{"compound": "wurtzite AlN", "space_group": "P63mc", "system": "O on N's site next to Y on Al's site, charge 0, spin 1/2, about C1 symmetry, nucleus: Al with 4 N at 1.85 to 1.90 Å, 5.37 Å from the atom with the most spin", "method": "PBEsol on HSE06 geometries", "remark": "this charge is never the stable one; the isotropic part lacks core polarization", "isotropic ²⁷Al hyperfine coupling a [MHz]": 17.6, "axial ²⁷Al hyperfine coupling b (A∥ = a + 2b) [MHz]": 0.55}
{"compound": "α-Al₂O₃", "system": "point defect Ca_Al, charge +1, spin 1, about C1 symmetry, nucleus: Al with 6 O at 1.80 to 2.16 Å, 2.16 Å from the atom with the most spin", "method": "DFT-HSE06", "remark": "the isotropic part lacks core polarization", "isotropic ²⁷Al hyperfine coupling a [MHz]": -12.0, "axial ²⁷Al hyperfine coupling b (A∥ = a + 2b) [MHz]": 0.30}